| formula | symmetry | case | theory | remark | result |
|---|---|---|---|---|---|
| Te2SeSO8 | Cm, #8 | +0.5% uniaxial deformation along [010] | G0W0+BSE | - | E_b (lowest direct exciton) 0.482 eV; energy of the lowest optically active exciton 4.312 eV; index of refraction at 589 nm (excitons included) 2.225 |
| FePd2Ni5 | I4/mmm, #139 | - | PBEsol | - | a 3.643 angstrom; lattice parameter c 14.00 angstrom; ρ_calc 10.05 g/cm3; mean nearest-neighbour distance 2.472 angstrom; shortest Fe–neighbor distance in the first coordination shell 2.438 angstrom; longest Fe–neighbour distance in the first coordination sphere 2.576 angstrom |
| Zn2PN3 | Cmce, #64 | - | PBEsol+D3(BJ) | doubtful: it includes the strain energy of another functional's geometry | formation energy per atom -0.3 eV atom⁻¹ |
| NbCr3Al2C2 | P3m1, #156 | biaxial ε_∥ = -3%, (0001) plane | HISS | doubtful: the average over energy may be far from the value at the Fermi level itself, and can even change the other way | DOS within ~0.2 eV of E_F 0.254 states/eV per atom |
| Sc2ZrAs3 | I4/mmm, #139 | - | PET-OMat-S (machine-learned potential) | - | lowest optical phonon frequency at Γ (imaginary shown as negative) 84.99 1/cm |
| Pb3S2Br2 | C2/m, #12 | - | MS1 | - | average electron effective mass 0.34 mₑ |
| Ca2CdH6 | I4/mmm, #139 | - | SCAN+rVV10 | - | volume per atom 11 A^3/atom |
| Zr3Ta3In2 | I4mm, #107 | - | SOGGA | - | DOS within ~0.2 eV of E_F 0.778 states/eV per atom |
| Na2SeO4 | Cmcm | -1.5% uniaxial strain along [010] | PET-OMat-S (machine-learned potential) | - | ΔE vs. the undeformed cell 0.634 meV atom⁻¹; uniaxial stress (+ tensile, − compressive) -0.945 GPa |
| BaInVF6 | P3m1, #156 | 120° spin-spiral state | WC | - | largest local magnetic moment (spin contribution) 1.795 μ_B |
| Li3MgO | Pm-3m, #221 | - | MACE-MPA-0 (machine-learned potential) | - | lowest optical phonon frequency at Γ (imaginary shown as negative) 117.5 1/cm |
| TiMoSn2S8 | P2/m, #10 | - | r2SCAN+D3(BJ) | - | ρ_calc 4.198 g/cm3; mean nearest-neighbour distance 2.448 angstrom; a 5.691 angstrom; b lattice parameter 7.006 angstrom; lattice parameter c 6.326 angstrom; conventional unit-cell parameter β 90.39 ° |
| BaNi4InO7 | F-43m | spins parallel | optPBE-vdW | - | net magnetization 0.7 μB per atom |
| Rb2CdGeSe4 | I-4, #82 | - | PET-MAD-S 1.6 (machine-learned potential) | - | C44 9.40 GPa; ν_H 0.364; longitudinal sound velocity v_l (polycrystalline) 2.783 km/s; S-wave velocity of the polycrystalline material 1.286 km/s; Θ_D (elastic) 135.5 K |
| VSn4Te10 | P-3m1, #164 | - | r2SCAN+D3(BJ) | doubtful: it relaxed to a cell whose proportions differ from the given one's by over 8% | net magnetization 0.1 μB per atom |
| C2H8N4O3 | P21/c | at 2 GPa | PET-OMat-S+D3(BJ) (machine-learned potential) | - | lowest optical phonon frequency at Γ (imaginary shown as negative) 66.56 1/cm |
| WMo3N4 | C2/m | -1% uniaxial strain along [001] | r2SCAN | - | a 12.42 angstrom; b lattice parameter 2.860 angstrom; lattice parameter c 4.900 angstrom; ρ_calc 10.95 g/cm3; mean nearest-neighbour distance 2.160 angstrom; shortest N–neighbor distance in the first coordination shell 2.152 angstrom |
| GaAl4Sb2As3 | I-4m2, #119 | - | HSE06 | - | Θ_D (elastic) 344.2 K |
| Ba3Nb2SnO9 | P-3m1 | +2% biaxial strain in the (10-10) plane | PBEsol+DMFT | - | largest screened d-shell local moment in the paramagnetic phase 0.416 μ_B; largest instantaneous d-electron local moment 1.506 μ_B; m*/m_band 1.443 |
| Y2CoIr2Au | C2/m | - | HSE06 | - | theoretical energy band gap 0.0 eV |
| CoPd2AuIn2 | P-4m2, #115 | - | HSE06 | - | volume per atom 18 A^3/atom |
| SrAl2TiO6 | R32, #155 | - | r2SCAN | - | formation energy per atom -3.1 eV atom⁻¹ |
| Ba3SrFe2Se9 | P3m1, #156 | 6 GPa | HSE06 | not the ground state; doubtful: the cell's symmetry or starting geometry may have kept it from a lower structure | net magnetization 0.1 μB per atom |
| Hf2Ni3Si4 | P-3m1, #164 | - | MACE-MPA-0 (machine-learned potential) | without LO-TO splitting | highest Γ-point phonon frequency 329 1/cm |
| Mg3Hg2Zn3S8 | P3m1, #156 | - | r2SCAN | - | volume per atom 22 A^3/atom |
| Hf9Ni11 | I4/m, #87 | - | r2SCAN+SOC | - | theoretical energy band gap 0.0 eV |
| Ni8As2P | C2/m, #12 | biaxial ε_∥ = -1.6%, (001) plane | MACE-MPA-0 (machine-learned potential) | - | volume per atom 12 A^3/atom |
| Pb5C2Ge3 | R3m, #160 | - | r2SCAN | - | DOS within ~0.2 eV of E_F 0.212 states/eV per atom |
| HfCoGa2 | Cmcm, #63 | biaxial ε_∥ = +2%, (100) plane | PBEsol | - | DOS within ~0.2 eV of E_F 0.418 states/eV per atom; ΔE vs. the undeformed cell 7.624 meV atom⁻¹; half-trace of the in-plane stress tensor (compression negative) 4.066 GPa |
| C4H8N2Se4 | C2/m | - | rVV10 | - | DOS within ~0.4 eV of E_F 0.144 states/eV per atom |
| AlYAu2 | Fm-3m | - | PET-OMAD-S (machine-learned potential) | - | volume per atom 19 A^3/atom |
| LiAg4 | Immm, #71 | - | r2SCAN+rVV10 | - | formation energy per atom -0.1 eV atom⁻¹ |